Relaxed structures from a DFT study of these cases:
- a 2-atom Au cluster on bare InP(110)
- a single Au adatom on bare InP(110)
- a 3-atom Au cluster on bare InP(110)
- a 4-atom Au cluster on bare InP(110)
- a 5-atom Au cluster on bare InP(110)
- a 6-atom Au cluster on bare InP(110)

They can include metastable forms and reference structures, such as a clean host or a free molecule. Learned potentials proposed many of the starting structures, and made any amorphous part.

A slab (Au5In30P30, net moment 1 μB), relaxed in r2SCAN+rVV10 with the first 24 atoms held:
65
Lattice="12.4857 0 0 0 11.7716 0 0 0 27.3" pbc="T T F"
P 2.081 1.657 2.001
P 6.243 1.657 2.001
P 10.405 1.657 2.001
P 2.081 7.543 2.001
P 6.243 7.543 2.001
P 10.405 7.543 2.001
In 0 0.414 2.651
In 4.162 0.414 2.651
In 8.324 0.414 2.651
In 0 6.3 2.651
In 4.162 6.3 2.651
In 8.324 6.3 2.651
In 2.081 2.927 4.232
In 6.243 2.927 4.232
In 10.405 2.927 4.232
In 2.081 8.813 4.232
In 6.243 8.813 4.232
In 10.405 8.813 4.232
P 0 4.406 4.312
P 4.162 4.406 4.312
P 8.324 4.406 4.312
P 0 10.292 4.312
P 4.162 10.292 4.312
P 8.324 10.292 4.312
P 2.085 1.473 6.36
P 6.259 1.486 6.376
P 10.398 1.484 6.373
In 4.168 5.908 6.4
In 8.325 5.896 6.393
In 12.483 5.909 6.401
P 2.084 7.394 6.375
P 6.258 7.401 6.395
P 10.394 7.403 6.398
In 8.327 11.739 6.449
In 4.178 11.769 6.384
In 12.478 11.767 6.384
In 2.083 2.967 8.433
P 4.191 10.21 8.415
P 12.457 10.204 8.412
In 6.245 2.961 8.463
In 10.406 2.963 8.455
P 0.006 4.436 8.472
P 4.161 4.435 8.472
P 8.326 4.425 8.491
In 2.083 8.739 8.566
In 6.317 8.771 8.587
In 10.329 8.775 8.589
P 8.324 10.393 8.612
In 4.29 0.268 10.078
In 12.357 0.267 10.072
In 8.325 6.285 10.214
In 4.164 6.138 10.384
In 12.481 6.138 10.386
P 2.08 1.37 10.513
P 6.219 1.694 10.716
P 10.423 1.689 10.703
P 2.08 7.547 10.782
P 6.244 7.522 10.819
P 10.404 7.528 10.821
In 8.322 0.049 10.854
Au 4.947 3.301 11.808
Au 11.689 3.292 11.806
Au 2.073 3.205 11.865
Au 0.655 5.236 12.892
Au 3.492 5.246 12.883

A slab (Au5In30P30, net moment 1 μB), relaxed in r2SCAN+rVV10 with the first 24 atoms held:
65
Lattice="12.4857 0 0 0 11.7716 0 0 0 27.3" pbc="T T F"
P 2.081 1.657 2.001
P 6.243 1.657 2.001
P 10.405 1.657 2.001
P 2.081 7.543 2.001
P 6.243 7.543 2.001
P 10.405 7.543 2.001
In 0 0.414 2.651
In 4.162 0.414 2.651
In 8.324 0.414 2.651
In 0 6.3 2.651
In 4.162 6.3 2.651
In 8.324 6.3 2.651
In 2.081 2.927 4.232
In 6.243 2.927 4.232
In 10.405 2.927 4.232
In 2.081 8.813 4.232
In 6.243 8.813 4.232
In 10.405 8.813 4.232
P 0 4.406 4.312
P 4.162 4.406 4.312
P 8.324 4.406 4.312
P 0 10.292 4.312
P 4.162 10.292 4.312
P 8.324 10.292 4.312
In 8.338 0.001 6.39
P 2.085 1.489 6.374
P 6.247 1.481 6.371
P 10.424 1.484 6.38
In 4.154 5.9 6.415
In 8.314 5.918 6.376
In 12.473 5.893 6.393
P 2.059 7.39 6.391
P 6.235 7.401 6.39
P 10.408 7.403 6.393
In 0.012 11.749 6.441
In 4.164 11.769 6.381
P 8.312 4.403 8.403
P 4.152 10.17 8.385
P 8.373 10.246 8.447
In 10.402 2.947 8.476
In 2.076 2.963 8.464
In 6.21 2.955 8.47
P 12.482 4.423 8.493
P 4.154 4.45 8.51
In 6.29 8.748 8.59
In 2.013 8.772 8.572
In 10.502 8.801 8.563
P 0.013 10.407 8.599
In 3.963 0.204 10.055
In 8.391 0.325 10.112
In 0.057 6.294 10.201
In 8.469 6.122 10.254
In 4.212 6.183 10.413
P 6.14 1.346 10.544
P 1.997 1.59 10.656
In 12.318 0.064 10.841
P 10.267 1.81 10.792
P 6.343 7.513 10.806
P 10.466 7.548 10.789
P 2.117 7.555 10.823
Au 3.247 3.13 11.815
Au 8.913 3.474 11.8
Au 6.102 3.166 11.925
Au 7.237 5.474 12.546
Au 4.507 5.153 12.949

A slab (Au5In30P30, net moment 1 μB), relaxed in r2SCAN+rVV10 with the first 24 atoms held:
65
Lattice="12.4857 0 0 0 11.7716 0 0 0 27.3" pbc="T T F"
P 2.081 1.657 2.001
P 6.243 1.657 2.001
P 10.405 1.657 2.001
P 2.081 7.543 2.001
P 6.243 7.543 2.001
P 10.405 7.543 2.001
In 0 0.414 2.651
In 4.162 0.414 2.651
In 8.324 0.414 2.651
In 0 6.3 2.651
In 4.162 6.3 2.651
In 8.324 6.3 2.651
In 2.081 2.927 4.232
In 6.243 2.927 4.232
In 10.405 2.927 4.232
In 2.081 8.813 4.232
In 6.243 8.813 4.232
In 10.405 8.813 4.232
P 0 4.406 4.312
P 4.162 4.406 4.312
P 8.324 4.406 4.312
P 0 10.292 4.312
P 4.162 10.292 4.312
P 8.324 10.292 4.312
P 6.218 7.356 6.343
In 0.048 0.02 6.397
In 8.325 0.051 6.372
P 2.123 1.518 6.397
P 6.229 1.509 6.386
P 10.439 1.491 6.364
In 4.137 5.863 6.42
In 8.308 5.891 6.399
In 12.481 5.863 6.415
P 2.063 7.394 6.42
P 10.407 7.369 6.356
In 4.176 11.755 6.41
P 8.284 4.349 8.413
In 6.316 8.808 8.434
In 10.402 8.931 8.379
P 8.321 10.351 8.415
In 10.315 2.838 8.543
P 12.456 4.329 8.486
P 4.203 4.407 8.534
P 4.192 10.276 8.505
P 0.009 10.384 8.527
In 6.258 2.818 8.606
In 2.102 2.922 8.563
In 2.079 8.851 8.563
In 0.223 6.21 10.125
In 4.119 0.392 10.194
In 4.202 6.329 10.194
In 12.446 0.486 10.258
P 10.516 7.381 10.36
In 8.481 5.791 10.479
P 6.447 7.428 10.581
In 8.032 11.648 10.612
P 10.149 1.46 10.736
P 2.063 1.699 10.83
P 2.153 7.596 10.836
P 6.186 1.623 10.864
Au 9.516 3.468 11.809
Au 7.287 9.263 11.86
Au 9.843 8.222 12.354
Au 8.768 5.64 13.104
Au 8.108 7.98 14.288

A slab (Au5In30P30, net moment 1 μB), relaxed in r2SCAN+rVV10 with the first 24 atoms held:
65
Lattice="12.4857 0 0 0 11.7716 0 0 0 27.3" pbc="T T F"
P 2.081 1.657 2.001
P 6.243 1.657 2.001
P 10.405 1.657 2.001
P 2.081 7.543 2.001
P 6.243 7.543 2.001
P 10.405 7.543 2.001
In 0 0.414 2.651
In 4.162 0.414 2.651
In 8.324 0.414 2.651
In 0 6.3 2.651
In 4.162 6.3 2.651
In 8.324 6.3 2.651
In 2.081 2.927 4.232
In 6.243 2.927 4.232
In 10.405 2.927 4.232
In 2.081 8.813 4.232
In 6.243 8.813 4.232
In 10.405 8.813 4.232
P 0 4.406 4.312
P 4.162 4.406 4.312
P 8.324 4.406 4.312
P 0 10.292 4.312
P 4.162 10.292 4.312
P 8.324 10.292 4.312
P 10.418 1.464 6.333
In 8.305 0.006 6.399
P 2.087 1.509 6.42
P 6.227 1.489 6.373
In 0.034 5.896 6.392
In 4.156 5.88 6.413
In 8.29 5.94 6.37
P 2.088 7.407 6.398
P 6.211 7.407 6.397
P 10.425 7.361 6.353
In 4.161 11.744 6.422
In 0.021 11.757 6.413
In 10.38 3.021 8.343
P 8.313 4.465 8.409
P 8.322 10.223 8.405
In 6.291 2.951 8.475
P 4.172 4.4 8.509
P 12.48 4.484 8.517
In 10.385 8.764 8.486
P 4.206 10.211 8.491
P 12.459 10.309 8.534
In 2.064 2.96 8.566
In 2.073 8.815 8.563
In 6.316 8.668 8.655
In 4.004 0.306 10.152
In 0.006 0.462 10.198
In 4.224 6.281 10.206
In 0.068 6.358 10.244
P 6.275 1.333 10.461
P 10.324 1.713 10.49
In 8.47 11.692 10.451
In 8.367 5.785 10.611
P 10.333 7.481 10.722
P 2.071 1.705 10.84
P 2.155 7.585 10.825
P 6.358 7.39 10.884
Au 9.424 3.488 11.822
Au 9.688 9.483 11.8
Au 7.051 2.108 12.443
Au 8.902 11.655 13.066
Au 8.827 2.253 14.335

A slab (Au5In30P30, net moment 1 μB), relaxed in r2SCAN+rVV10 with the first 24 atoms held:
65
Lattice="12.4857 0 0 0 11.7716 0 0 0 27.3" pbc="T T F"
P 2.081 1.657 2.001
P 6.243 1.657 2.001
P 10.405 1.657 2.001
P 2.081 7.543 2.001
P 6.243 7.543 2.001
P 10.405 7.543 2.001
In 0 0.414 2.651
In 4.162 0.414 2.651
In 8.324 0.414 2.651
In 0 6.3 2.651
In 4.162 6.3 2.651
In 8.324 6.3 2.651
In 2.081 2.927 4.232
In 6.243 2.927 4.232
In 10.405 2.927 4.232
In 2.081 8.813 4.232
In 6.243 8.813 4.232
In 10.405 8.813 4.232
P 0 4.406 4.312
P 4.162 4.406 4.312
P 8.324 4.406 4.312
P 0 10.292 4.312
P 4.162 10.292 4.312
P 8.324 10.292 4.312
In 4.193 0.04 6.359
In 12.47 0.046 6.355
P 2.089 1.489 6.366
P 6.286 1.502 6.384
P 10.362 1.481 6.36
In 8.311 5.843 6.432
In 0.004 5.921 6.386
In 4.154 5.911 6.392
P 2.086 7.411 6.441
P 6.257 7.383 6.407
P 10.37 7.359 6.364
In 8.319 11.713 6.444
P 12.482 10.301 8.332
P 4.104 4.411 8.421
P 12.484 4.404 8.402
P 4.207 10.3 8.387
In 2.031 2.86 8.532
In 10.459 2.855 8.506
In 6.205 2.975 8.479
In 10.466 8.764 8.495
P 8.36 4.39 8.571
In 6.225 8.743 8.598
In 2.087 8.857 8.598
P 8.328 10.273 8.592
In 4.067 0.252 10.192
In 8.253 0.388 10.318
In 8.246 6.304 10.254
In 4.381 5.721 10.612
In 12.457 11.418 10.635
P 10.517 1.416 10.692
P 6.099 1.659 10.749
In 12.187 5.546 10.673
P 10.471 7.435 10.732
P 1.925 1.459 10.76
P 6.165 7.513 10.868
P 2.317 8.791 11.183
Au 12.463 8.7 11.399
Au 1.953 3.821 11.649
Au 2.043 6.523 11.614
Au 11.836 3.088 11.669
Au 4.573 3.26 11.688

A slab (Au5In30P30, net moment 1 μB), relaxed in PBEsol with the first 24 atoms held:
65
Lattice="12.4857 0 0 0 11.7716 0 0 0 27.3" pbc="T T F"
P 2.081 1.657 2.001
P 6.243 1.657 2.001
P 10.405 1.657 2.001
P 2.081 7.543 2.001
P 6.243 7.543 2.001
P 10.405 7.543 2.001
In 0 0.414 2.651
In 4.162 0.414 2.651
In 8.324 0.414 2.651
In 0 6.3 2.651
In 4.162 6.3 2.651
In 8.324 6.3 2.651
In 2.081 2.927 4.232
In 6.243 2.927 4.232
In 10.405 2.927 4.232
In 2.081 8.813 4.232
In 6.243 8.813 4.232
In 10.405 8.813 4.232
P 0 4.406 4.312
P 4.162 4.406 4.312
P 8.324 4.406 4.312
P 0 10.292 4.312
P 4.162 10.292 4.312
P 8.324 10.292 4.312
In 4.171 0.002 6.378
In 12.477 0.002 6.377
P 2.081 1.477 6.356
P 6.253 1.484 6.37
P 10.395 1.485 6.37
In -0.001 5.916 6.391
In 4.163 5.916 6.391
In 8.324 5.906 6.38
P 2.081 7.403 6.375
P 6.253 7.403 6.388
P 10.394 7.403 6.388
In 8.324 11.748 6.434
In 2.081 2.971 8.428
In 6.241 2.972 8.444
In 10.407 2.972 8.443
P 4.189 10.207 8.404
P 12.46 10.207 8.403
P 0.004 4.44 8.459
P 4.158 4.439 8.458
P 8.324 4.428 8.468
In 2.082 8.738 8.571
In 6.315 8.777 8.571
In 10.333 8.777 8.571
P 8.324 10.386 8.589
In 4.292 0.295 10.039
In 12.354 0.293 10.038
In 8.325 6.302 10.168
In 4.174 6.15 10.355
In 12.478 6.151 10.357
P 2.08 1.383 10.503
P 6.207 1.727 10.709
P 10.438 1.724 10.706
In 8.322 0.104 10.784
P 2.083 7.537 10.79
P 6.25 7.537 10.802
P 10.4 7.536 10.802
Au 2.078 3.219 11.849
Au 4.889 3.308 11.757
Au 11.754 3.303 11.758
Au 3.464 5.272 12.845
Au 0.687 5.267 12.851

A slab (Au5In30P30, net moment 1 μB), relaxed in rev-vdW-DF2 with the first 24 atoms held:
65
Lattice="12.4857 0 0 0 11.7716 0 0 0 27.3" pbc="T T F"
P 2.081 1.657 2.001
P 6.243 1.657 2.001
P 10.405 1.657 2.001
P 2.081 7.543 2.001
P 6.243 7.543 2.001
P 10.405 7.543 2.001
In 0 0.414 2.651
In 4.162 0.414 2.651
In 8.324 0.414 2.651
In 0 6.3 2.651
In 4.162 6.3 2.651
In 8.324 6.3 2.651
In 2.081 2.927 4.232
In 6.243 2.927 4.232
In 10.405 2.927 4.232
In 2.081 8.813 4.232
In 6.243 8.813 4.232
In 10.405 8.813 4.232
P 0 4.406 4.312
P 4.162 4.406 4.312
P 8.324 4.406 4.312
P 0 10.292 4.312
P 4.162 10.292 4.312
P 8.324 10.292 4.312
P 2.082 1.487 6.393
P 6.256 1.495 6.406
P 10.393 1.495 6.405
In 4.164 5.894 6.438
In 8.324 5.89 6.422
In 12.484 5.894 6.438
P 2.081 7.4 6.404
P 6.253 7.404 6.421
P 10.395 7.404 6.422
In 4.173 11.766 6.414
In 12.476 11.766 6.414
In 8.324 11.734 6.477
In 2.081 2.955 8.505
In 6.243 2.953 8.523
In 10.405 2.954 8.521
P 4.191 10.207 8.462
P 12.457 10.206 8.461
P 0.004 4.448 8.553
P 4.159 4.447 8.551
P 8.324 4.437 8.551
In 2.082 8.72 8.63
In 6.319 8.752 8.643
In 10.329 8.753 8.643
P 8.324 10.387 8.66
In 12.347 0.249 10.174
In 4.3 0.251 10.176
In 8.325 6.284 10.323
In 0.002 6.148 10.503
In 4.163 6.147 10.502
P 2.08 1.377 10.618
P 6.234 1.707 10.815
P 10.411 1.704 10.81
P 2.083 7.588 10.9
P 6.245 7.563 10.93
P 10.405 7.564 10.93
In 8.322 11.77 10.97
Au 4.968 3.312 11.935
Au 11.674 3.307 11.935
Au 2.077 3.212 12.003
Au 0.649 5.266 13.05
Au 3.502 5.27 13.044

A slab (Au5In30P30, net moment 1 μB), relaxed in PBEsol with the first 24 atoms held:
65
Lattice="12.4857 0 0 0 11.7716 0 0 0 27.3" pbc="T T F"
P 2.081 1.657 2.001
P 6.243 1.657 2.001
P 10.405 1.657 2.001
P 2.081 7.543 2.001
P 6.243 7.543 2.001
P 10.405 7.543 2.001
In 0 0.414 2.651
In 4.162 0.414 2.651
In 8.324 0.414 2.651
In 0 6.3 2.651
In 4.162 6.3 2.651
In 8.324 6.3 2.651
In 2.081 2.927 4.232
In 6.243 2.927 4.232
In 10.405 2.927 4.232
In 2.081 8.813 4.232
In 6.243 8.813 4.232
In 10.405 8.813 4.232
P 0 4.406 4.312
P 4.162 4.406 4.312
P 8.324 4.406 4.312
P 0 10.292 4.312
P 4.162 10.292 4.312
P 8.324 10.292 4.312
P 10.416 1.466 6.329
P 10.423 7.36 6.345
In 8.304 0.014 6.387
P 2.084 1.514 6.413
P 6.225 1.491 6.367
In 0.034 5.903 6.383
In 4.153 5.886 6.404
In 8.289 5.945 6.361
P 2.087 7.411 6.391
P 6.209 7.408 6.388
In 0.022 11.764 6.404
In 4.157 11.754 6.411
In 10.382 3.025 8.334
P 8.316 4.464 8.396
P 8.321 10.214 8.38
In 6.288 2.958 8.462
P 4.171 4.404 8.493
P 12.477 4.49 8.503
In 2.072 8.822 8.548
In 10.389 8.765 8.475
P 4.207 10.213 8.472
P 12.457 10.31 8.515
In 2.062 2.969 8.551
In 6.311 8.668 8.64
In 3.995 0.321 10.115
In 0.001 0.48 10.159
In 4.225 6.299 10.168
In 0.066 6.382 10.21
P 6.278 1.323 10.43
In 8.482 11.703 10.405
P 10.319 1.731 10.489
In 8.366 5.787 10.589
P 10.321 7.491 10.711
P 2.067 1.715 10.817
P 2.158 7.596 10.806
P 6.362 7.395 10.866
Au 9.386 3.485 11.801
Au 9.718 9.503 11.756
Au 7.079 2.067 12.408
Au 8.94 11.676 13.012
Au 8.859 2.25 14.285

A slab (Au5In30P30, net moment 1 μB), relaxed in rev-vdW-DF2 with the first 24 atoms held:
65
Lattice="12.4857 0 0 0 11.7716 0 0 0 27.3" pbc="T T F"
P 2.081 1.657 2.001
P 6.243 1.657 2.001
P 10.405 1.657 2.001
P 2.081 7.543 2.001
P 6.243 7.543 2.001
P 10.405 7.543 2.001
In 0 0.414 2.651
In 4.162 0.414 2.651
In 8.324 0.414 2.651
In 0 6.3 2.651
In 4.162 6.3 2.651
In 8.324 6.3 2.651
In 2.081 2.927 4.232
In 6.243 2.927 4.232
In 10.405 2.927 4.232
In 2.081 8.813 4.232
In 6.243 8.813 4.232
In 10.405 8.813 4.232
P 0 4.406 4.312
P 4.162 4.406 4.312
P 8.324 4.406 4.312
P 0 10.292 4.312
P 4.162 10.292 4.312
P 8.324 10.292 4.312
P 2.087 1.518 6.449
P 6.226 1.497 6.403
P 10.416 1.469 6.36
In 0.035 5.888 6.423
In 4.155 5.874 6.444
In 8.287 5.932 6.4
P 2.088 7.415 6.426
P 6.21 7.419 6.428
P 10.423 7.366 6.379
In 0.023 11.75 6.444
In 8.303 11.767 6.432
In 4.159 11.74 6.452
In 10.375 3.009 8.4
In 6.293 2.944 8.534
P 8.315 4.481 8.477
In 10.388 8.748 8.544
P 4.208 10.213 8.543
P 8.323 10.228 8.476
In 2.064 2.942 8.631
P 4.171 4.407 8.567
P 12.481 4.485 8.571
In 2.072 8.798 8.626
P 12.459 10.312 8.586
In 6.316 8.65 8.723
In 3.992 0.289 10.257
In 0.005 0.452 10.305
In 0.077 6.345 10.347
In 4.224 6.275 10.311
P 6.276 1.334 10.555
P 10.314 1.735 10.587
In 8.473 11.689 10.557
In 8.354 5.771 10.723
P 10.326 7.485 10.807
P 2.158 7.615 10.939
P 2.071 1.731 10.956
P 6.358 7.42 11.004
Au 9.675 9.467 11.935
Au 9.437 3.499 11.969
Au 7.014 2.148 12.557
Au 8.893 11.672 13.202
Au 8.787 2.288 14.496

A slab (Au6In30P30), relaxed in r2SCAN+rVV10 with the first 24 atoms held:
66
Lattice="12.4857 0 0 0 11.7716 0 0 0 27.3" pbc="T T F"
P 2.081 1.657 2.001
P 6.243 1.657 2.001
P 10.405 1.657 2.001
P 2.081 7.543 2.001
P 6.243 7.543 2.001
P 10.405 7.543 2.001
In 0 0.414 2.651
In 4.162 0.414 2.651
In 8.324 0.414 2.651
In 0 6.3 2.651
In 4.162 6.3 2.651
In 8.324 6.3 2.651
In 2.081 2.927 4.232
In 6.243 2.927 4.232
In 10.405 2.927 4.232
In 2.081 8.813 4.232
In 6.243 8.813 4.232
In 10.405 8.813 4.232
P 0 4.406 4.312
P 4.162 4.406 4.312
P 8.324 4.406 4.312
P 0 10.292 4.312
P 4.162 10.292 4.312
P 8.324 10.292 4.312
In 0.03 0.009 6.424
In 8.334 0.023 6.404
P 2.107 1.509 6.394
P 6.246 1.513 6.395
P 10.426 1.505 6.368
In 4.135 5.847 6.418
In 0.022 5.898 6.378
In 8.299 5.911 6.368
P 2.094 7.393 6.396
P 6.202 7.363 6.361
P 10.406 7.361 6.358
In 4.173 11.768 6.41
In 10.387 3.005 8.448
P 0.046 4.375 8.436
P 8.276 4.413 8.437
In 10.421 8.841 8.448
In 6.252 8.851 8.435
P 8.329 10.289 8.441
P 4.149 4.387 8.528
In 2.074 8.84 8.528
P 0.007 10.309 8.496
P 4.162 10.31 8.517
In 2.066 2.805 8.627
In 6.231 2.853 8.6
In 0.183 6.213 10.102
In 8.316 6.236 10.13
In 4.105 0.417 10.243
In 4.086 6.297 10.168
P 10.297 1.417 10.368
In 8.11 0.028 10.507
P 10.5 7.363 10.602
In 12.447 11.766 10.621
P 6.27 7.529 10.691
P 6.193 1.651 10.824
P 2.092 7.623 10.836
P 1.981 1.57 10.854
Au 10.977 9.31 11.726
Au 7.275 9.353 11.776
Au 10.088 1.868 12.592
Au 8.85 11.028 12.997
Au 11.682 11.349 13.168
Au 10.02 0.739 14.991

A slab (Au6In30P30), relaxed in r2SCAN+rVV10 with the first 24 atoms held:
66
Lattice="12.4857 0 0 0 11.7716 0 0 0 27.3" pbc="T T F"
P 2.081 1.657 2.001
P 6.243 1.657 2.001
P 10.405 1.657 2.001
P 2.081 7.543 2.001
P 6.243 7.543 2.001
P 10.405 7.543 2.001
In 0 0.414 2.651
In 4.162 0.414 2.651
In 8.324 0.414 2.651
In 0 6.3 2.651
In 4.162 6.3 2.651
In 8.324 6.3 2.651
In 2.081 2.927 4.232
In 6.243 2.927 4.232
In 10.405 2.927 4.232
In 2.081 8.813 4.232
In 6.243 8.813 4.232
In 10.405 8.813 4.232
P 0 4.406 4.312
P 4.162 4.406 4.312
P 8.324 4.406 4.312
P 0 10.292 4.312
P 4.162 10.292 4.312
P 8.324 10.292 4.312
P 2.084 7.348 6.349
In 4.159 0.047 6.366
In 8.301 0.024 6.384
In 12.448 0.053 6.375
P 2.061 1.525 6.398
P 6.24 1.543 6.414
P 10.368 1.553 6.433
In 0.016 5.846 6.417
In 4.188 5.889 6.373
P 10.433 7.342 6.37
P 6.271 7.352 6.363
In 8.343 5.835 6.461
P 8.295 10.117 8.329
P 4.126 10.228 8.361
P 0.026 10.33 8.434
In 2.13 3.026 8.491
P 4.199 4.488 8.459
In 2.039 8.76 8.469
In 10.457 8.768 8.491
In 6.282 2.978 8.586
In 10.387 2.985 8.616
P -0.001 4.456 8.562
In 6.149 8.664 8.553
P 8.326 4.517 8.657
In 8.513 0.039 10.106
In 4.125 0.226 10.09
In 0.272 0.357 10.191
In 12.449 6.329 10.314
In 3.863 6.156 10.402
In 8.166 6.365 10.529
P 6.363 1.211 10.559
P 10.528 1.373 10.704
P 2.302 1.785 10.804
P 1.964 7.73 10.773
P 6.024 7.727 10.907
P 10.275 7.853 10.863
Au 3.583 3.709 11.729
Au 6.277 2.945 12.007
Au 10.459 3.215 12.05
Au 5.781 5.496 12.108
Au 10.609 5.799 12.153
Au 8.254 4.661 12.755

A slab (Au6In30P30), relaxed in r2SCAN+rVV10 with the first 24 atoms held:
66
Lattice="12.4857 0 0 0 11.7716 0 0 0 27.3" pbc="T T F"
P 2.081 1.657 2.001
P 6.243 1.657 2.001
P 10.405 1.657 2.001
P 2.081 7.543 2.001
P 6.243 7.543 2.001
P 10.405 7.543 2.001
In 0 0.414 2.651
In 4.162 0.414 2.651
In 8.324 0.414 2.651
In 0 6.3 2.651
In 4.162 6.3 2.651
In 8.324 6.3 2.651
In 2.081 2.927 4.232
In 6.243 2.927 4.232
In 10.405 2.927 4.232
In 2.081 8.813 4.232
In 6.243 8.813 4.232
In 10.405 8.813 4.232
P 0 4.406 4.312
P 4.162 4.406 4.312
P 8.324 4.406 4.312
P 0 10.292 4.312
P 4.162 10.292 4.312
P 8.324 10.292 4.312
P 2.085 1.484 6.379
P 6.239 1.484 6.379
P 10.405 1.477 6.364
In 0.001 5.914 6.401
In 4.162 5.89 6.404
In 8.322 5.914 6.401
P 2.1 7.404 6.399
P 6.223 7.404 6.399
P 10.404 7.394 6.366
In 0.002 11.763 6.387
In 4.162 11.753 6.42
In 8.322 11.763 6.386
In 2.039 3.015 8.43
In 6.284 3.015 8.43
In 10.405 2.978 8.439
P 0 10.184 8.406
P 8.323 10.185 8.406
P 4.162 4.424 8.512
P 8.349 4.474 8.484
P 12.46 4.475 8.485
In 2.102 8.741 8.616
In 6.221 8.741 8.616
In 10.405 8.652 8.608
P 4.162 10.356 8.578
In 0.08 0.236 10.067
In 8.243 0.235 10.067
In 4.161 0.508 10.236
In 4.162 6.299 10.245
P 10.404 1.394 10.537
In 0.003 6.04 10.561
In 8.323 6.041 10.559
P 1.986 1.712 10.71
P 6.337 1.711 10.71
P 2.073 7.521 10.837
P 6.253 7.52 10.837
P 10.405 7.505 10.824
Au 10.396 3.273 11.816
Au 0.881 3.52 11.757
Au 7.438 3.52 11.758
Au 8.958 5.201 13.096
Au 11.845 5.199 13.094
Au 10.403 6.424 14.892

A slab (Au6In30P30), relaxed in r2SCAN+rVV10 with the first 24 atoms held:
66
Lattice="12.4857 0 0 0 11.7716 0 0 0 27.3" pbc="T T F"
P 2.081 1.657 2.001
P 6.243 1.657 2.001
P 10.405 1.657 2.001
P 2.081 7.543 2.001
P 6.243 7.543 2.001
P 10.405 7.543 2.001
In 0 0.414 2.651
In 4.162 0.414 2.651
In 8.324 0.414 2.651
In 0 6.3 2.651
In 4.162 6.3 2.651
In 8.324 6.3 2.651
In 2.081 2.927 4.232
In 6.243 2.927 4.232
In 10.405 2.927 4.232
In 2.081 8.813 4.232
In 6.243 8.813 4.232
In 10.405 8.813 4.232
P 0 4.406 4.312
P 4.162 4.406 4.312
P 8.324 4.406 4.312
P 0 10.292 4.312
P 4.162 10.292 4.312
P 8.324 10.292 4.312
P 10.423 1.45 6.344
In 8.305 0.001 6.425
P 2.103 1.484 6.375
P 6.223 1.481 6.371
In 0.005 5.899 6.393
In 4.147 5.898 6.398
In 8.303 5.91 6.389
P 2.072 7.42 6.425
P 6.228 7.402 6.389
P 10.401 7.387 6.352
In 4.168 11.739 6.417
In 0.035 11.767 6.399
P 8.31 4.312 8.347
P 4.172 4.351 8.436
P 12.481 4.359 8.44
In 10.378 8.927 8.395
In 2.081 2.893 8.517
In 10.374 2.865 8.462
In 6.322 8.849 8.514
P 4.186 10.29 8.542
P 0 10.37 8.544
In 6.263 2.824 8.559
In 2.078 8.847 8.591
P 8.325 10.404 8.569
In 0.182 6.194 10.135
In 4.066 6.173 10.145
In 4.17 0.442 10.194
In 0.015 0.486 10.256
P 10.463 7.329 10.342
In 8.465 5.696 10.439
P 6.332 7.181 10.468
In 8.215 0.135 10.694
P 10.305 1.657 10.721
P 2.098 1.727 10.815
P 6.211 1.713 10.841
P 2.127 7.551 10.852
Au 9.67 3.629 11.868
Au 9.858 8.661 12.06
Au 7.003 8.097 12.422
Au 8.24 10.548 12.967
Au 8.838 5.839 13.074
Au 8.616 8.164 14.527

A slab (Au6In30P30), relaxed in r2SCAN+rVV10 with the first 24 atoms held:
66
Lattice="12.4857 0 0 0 11.7716 0 0 0 27.3" pbc="T T F"
P 2.081 1.657 2.001
P 6.243 1.657 2.001
P 10.405 1.657 2.001
P 2.081 7.543 2.001
P 6.243 7.543 2.001
P 10.405 7.543 2.001
In 0 0.414 2.651
In 4.162 0.414 2.651
In 8.324 0.414 2.651
In 0 6.3 2.651
In 4.162 6.3 2.651
In 8.324 6.3 2.651
In 2.081 2.927 4.232
In 6.243 2.927 4.232
In 10.405 2.927 4.232
In 2.081 8.813 4.232
In 6.243 8.813 4.232
In 10.405 8.813 4.232
P 0 4.406 4.312
P 4.162 4.406 4.312
P 8.324 4.406 4.312
P 0 10.292 4.312
P 4.162 10.292 4.312
P 8.324 10.292 4.312
P 10.429 1.443 6.324
In 8.344 5.932 6.35
P 6.226 7.353 6.338
In 8.32 0.022 6.384
In 4.11 5.933 6.351
In 12.481 5.879 6.379
P 2.036 7.412 6.384
P 10.434 7.388 6.362
In 0.04 11.746 6.416
P 2.098 1.504 6.452
P 6.236 1.511 6.472
In 4.164 11.746 6.482
P 8.354 10.173 8.324
In 10.364 2.857 8.418
P 8.343 4.412 8.36
P 12.439 4.351 8.407
P 4.098 4.455 8.386
In 10.455 8.748 8.529
In 6.22 8.762 8.46
P 0.012 10.321 8.533
In 2.064 2.895 8.648
In 6.203 3.02 8.589
In 2.108 8.789 8.558
P 4.169 10.281 8.592
In 8.467 6.075 10.227
In 12.39 6.116 10.167
In 4.271 6.077 10.303
In 12.476 0.316 10.393
In 8.549 11.437 10.49
P 10.274 1.521 10.61
P 2.067 7.267 10.725
P 6.381 7.433 10.731
P 10.431 7.522 10.821
P 1.655 2.47 11.16
P 6.12 3.08 11.168
In 4.207 10.778 11.203
Au 3.973 2.109 11.455
Au 8.392 2.665 11.474
Au 6.657 9.674 11.514
Au 6.33 0.621 11.612
Au 1.934 9.36 11.759
Au 1.989 0.196 12.011
